Computed values

LiCa4B3N6 (Im-3m, no. 229) / GW (G₀W₀@r²SCAN) / theoretical maximum gap around the Fermi energy 3.741 eV / theoretical HOMO-LUMO gap 3.741 eV
Ba3Sr3As4P2 (P-62m, no. 189), As_P[0] center, 36 atoms per supercell / ωB97X / theoretical maximum gap around the Fermi energy 5.307 eV / theoretical HOMO-LUMO gap 5.307 eV
MgGeP2 (magnesium germanium phosphide) (I-42d, no. 122), As_P center, 1/16 substitution / DD-r²SCANH / theoretical maximum gap around the Fermi energy 2.255 eV / theoretical HOMO-LUMO gap 2.255 eV; vs measured: undoped MgGeP2 (sphalerite, F-43m): band gap 2.0 eV
Mg5Zn3O8 (P2/m, no. 10) / LDA / theoretical maximum gap around the Fermi energy 2.946 eV / theoretical HOMO-LUMO gap 2.946 eV
hexagonal InGaO3, Al_Ga center, x_Al = 7.14% / B3LYP / theoretical maximum gap around the Fermi energy 3.433 eV / theoretical HOMO-LUMO gap 3.433 eV; vs measured: undoped InGaO3 (β-Ga2O3 type, C2/m): band gap 3.3 eV (approximate)
Rb2TeBr4I2 (I4/m, no. 87) / r²SCAN+rVV10 / theoretical maximum gap around the Fermi energy 1.854 eV / theoretical HOMO-LUMO gap 1.854 eV
LaHS2 (P2_1/m, no. 11) / HSE06 / theoretical maximum gap around the Fermi energy 3.419 eV / theoretical HOMO-LUMO gap 3.419 eV
monoclinic aluminum niobate (C2/m, no. 12), Re_Nb center, 1/6 substitution / DD-PBE0 / theoretical maximum gap around the Fermi energy 3.265 eV / theoretical HOMO-LUMO gap 3.265 eV / net μ_spin per cell 2 Bohr magnetons / max. atomic spin moment m_s 0.936 Bohr magnetons
Cd2Hg2SSe3 (Pm), Te substituting for Se (site 1 of 3), 1 in 12 / HSE06 / theoretical maximum gap around the Fermi energy 0.629 eV / theoretical HOMO-LUMO gap 0.629 eV
Y3ScO6 (R-3, no. 148) / PBEsol / theoretical maximum gap around the Fermi energy 4.556 eV / theoretical HOMO-LUMO gap 4.556 eV
ZrS2 (zirconium disulfide) (C2/m, no. 12), Se_S center (site 2 of 3), x_Se = 16.7% / HSE06 / theoretical maximum gap around the Fermi energy 1.591 eV / theoretical HOMO-LUMO gap 1.591 eV; vs measured: undoped ZrS2 (P-3m1): band gap 1.82 eV
In4Ga3P6As (R3m, no. 160) / GW (G₀W₀@PBEsol) / theoretical maximum gap around the Fermi energy 0.828 eV / theoretical HOMO-LUMO gap 0.828 eV
Ga5Al3P8 (Cm, no. 8), N_P center (site 4 of 8), 1/16 substitution / HSE06 / theoretical maximum gap around the Fermi energy 1.380 eV / theoretical HOMO-LUMO gap 1.380 eV
AgAuCl4 (silver tetrachloroaurate), V_Cl[0] center (2-fold site) in a sheet, 36 atoms per supercell / HISS / theoretical maximum gap around the Fermi energy 2.528 eV / theoretical HOMO-LUMO gap 2.528 eV / net μ_spin per cell 1 Bohr magnetons / max. atomic spin moment m_s 0.429 Bohr magnetons
Hg2Zn3Se3Te2 (Cm, no. 8), In_Zn center (site 1 of 3), 1/9 substitution / r2SCAN / theoretical maximum gap around the Fermi energy 0.245 eV / theoretical HOMO-LUMO gap 0.000 eV
Pb7SeTe6 (P-1, no. 2) / LDA / theoretical maximum gap around the Fermi energy 0.601 eV / theoretical HOMO-LUMO gap 0.601 eV